Simulation summary

Compound	Space group	Theory	Remark	Calculated energy gap [eV]	expt.
C11H9N3O2S	#4	HSE	-	1.71	-
BiZr	#63	r²SCAN	-	0.00	-
CoGeLi2O4	#7	HSE	-	4.01	-
ErLiS2	#166	r²SCAN	4f levels left out	2.40	-
CoIr2Zr	#123	r²SCAN	-	0.00	-
LiNa3S6U2	#12	HSE	-	2.35	-
C44H22F4N4	#2	HSE	-	0.80	-
filled skutterudite EuRu4Sb12	-	r²SCAN	-	0.00	band gap 0 eV (filled skutterudite, a metal, no gap)
Cl6Cr2Tl	#11	HSE	-	0.28	-
K2Rh2Se6U	#12	HSE	-	1.64	-
TaW7	#123	r²SCAN	-	0.00	-
AuCrS2	R-3m	HSE	-	1.86	-
BrClCsIn	#160	r2SCAN+rVV10	-	2.97	-
C2GdI2Y	#8	HSE	-	0.00	-
BaFe4O7Y	#5	HSE	-	2.05	-
Cl6Fe2Na	#5	HSE	-	1.82	-
Cs2F7Mn2Rb	#139	r2SCAN+U	-	4.37	-
Br8CsFe2Sr	#2	HSE	-	1.22	-
Pb2S6ScU	#14	HSE	-	1.90	-
BaCoMnP2	#119	HSE	-	0.00	-
CaCuScTe3	Pnma	HSE	-	0.99	-
BiMg2SbSr	#156	GW (G0W0@r2SCAN)	-	1.77	-
F18P2PbXe3	#12	r2SCAN+rVV10	-	3.34	-
Ba4F2O3	#12	r²SCAN	-	3.28	-
FMgNbO3	#12	HSE	-	6.03	-
K2PbP4O12	I-4	HSE	-	6.65	-
Ce2N6TiW	#14	r²SCAN	-	0.21	-
Ni3V(PO4)4	Pm	HSE	-	0.30	-
Y2Au2Pb	P42/mnm	HSE	-	0.00	-
Cs2Gd6N2Te7	#12	r2SCAN+rVV10	-	1.06	-
BaMo2NiO8	#148	HSE	-	4.77	-
Sn2SeS3	Pmn21	HSE	-	1.62	-